[DFT (r2SCAN)] CaLaMg2Ge2 (P-3m1): plasma frequency = 3.37 eV, rms Fermi velocity = 5.65 ×10⁵ m/s, resistivity times mean free path = 25.3 ×10⁻¹⁶ Ω m², lowest plasma frequency = 1.83 eV, highest plasma frequency = 3.92 eV, resistivity times mean free path along best axis = 19.2 ×10⁻¹⁶ Ω m²